Crystal, Space group, Method, Result, lab value
Mg4Ag5Al, P4/mmm, r²SCAN, B0 77 GPa, -
Sm3BeCrS7, P6_3, r²SCAN, B/G 1.59; longitudinal elastic wave velocity (vl) 4.85 km s⁻¹; S-wave velocity VS 2.84 km s⁻¹; average elastic wave velocity vm 3.15 km s⁻¹; characteristic Debye temperature Θ 341 K; lower limit of lattice thermal conductivity 0.78 W/(m K), -
HfCoRu2C, P4/mmm, r²SCAN, volume-normalized absorption cross section of a small nanosphere in water (400–700 nm) 6.7 μm²/μm³; volume-normalized absorption cross section of a small nanosphere in water (700–1350 nm) 3.0 μm²/μm³, -
C2H7BaO8P, P2_1/c, r2SCAN+rVV10 shifted to the HSE06 gap, refractive index at 589 nm for light polarized at 6° to a 1.56; refractive index for 589 nm light polarised parallel to the b-axis 1.63; refractive index approximately perpendicular to (001) at a wavelength of 589 nm 1.64, -
Ba4SI4, C2/m, r2SCAN+rVV10, volume per atom 41.7 Å³ per atom, -
EuThTe6, Amm2, r2SCAN+rVV10, volume per atom 31.5 Å³ per atom, -
In2Te3, Cm, r2SCAN+rVV10, E_form -0.38 eV/atom, "In2Te3 (F-43m): formation enthalpy = -191.7 kJ/mol, or -0.3974 eV/atom"
BaGaSn3, I4mm, r²SCAN, computed bandgap energy 0.00 eV, -
CsCuNpTe3, Cmcm, r2SCAN+rVV10, a-axis electron effective mass 2.4 m_0; electron m* (∥ c) 4.7 m_0; me*[010] 10 m_0, -
RuRh2Au, P4/mmm, r²SCAN, Ru 4d orbital occupancy per atom 7.1; DOS-weighted average of E − EF over occupied Ru 4d states -3.27 eV; Rh 4d orbital occupancy per atom 8.2; DOS-weighted average of E − EF over occupied Rh 4d states -2.72 eV; Au 5d orbital occupancy per atom 9.7; DOS-weighted average of E − EF over occupied Au 5d states -4.55 eV, -
SrAg2RhF8, P2/m, r²SCAN, average volume of silver atoms by Bader partitioning 17.8 Å^3; average volume of strontium atoms by Bader partitioning 16.9 Å^3; average volume of rhodium atoms by Bader partitioning 11.4 Å^3; average volume of fluorine atoms by Bader partitioning 13.2 Å^3, -
AgBiW2O8, C2/m, r2SCAN shifted to the HSE06 gap, refractive index for 589 nm light polarised parallel to the b-axis 2.29; refractive index n for 589 nm light polarised at 25° to the c axis 2.31; refractive index at 589 nm for light polarized at 13° to a 2.42, -
AgAuCr2Se4, P-6m2, r²SCAN, Ag 4d orbital occupancy per atom 9.8; band center ε_4d − E_VBM of occupied Ag states -4.13 eV; Au 5d orbital occupancy per atom 9.6; band center ε_5d − E_VBM of occupied Au states -3.20 eV; Cr 3d orbital occupancy per atom 4.7; band center ε_3d − E_VBM of occupied Cr states -2.43 eV, -
La8Sn2Ge, C2/m, r²SCAN, E_form -0.55 eV/atom, -
LuBr3, R-3, r2SCAN with spin–orbit coupling, spin-orbit-induced spin splitting in the valence band 0.00 meV; spin-splitting parameter α of the valence band 0.00 eV Å; conduction band spin-splitting energy 0.00 meV; spin-splitting coefficient αCB 0.00 eV Å, -
TiTaMn2, Fm-3m, r²SCAN, Ti 3d orbital occupancy per atom 2.9; DOS-weighted average of E − EF over occupied Ti 3d states -1.81 eV; Ta 5d orbital occupancy per atom 4.1; DOS-weighted average of E − EF over occupied Ta 5d states -2.37 eV; Mn 3d orbital occupancy per atom 6.0; DOS-weighted average of E − EF over occupied Mn 3d states -1.53 eV, -